Calculated properties

La3Pt4Zn3Cd in No. 8 by r2SCAN => mean bond length at the Zn site for 10-fold coordination 2.961 Å, mean bond length at the Cd site for 10-fold coordination 3.034 Å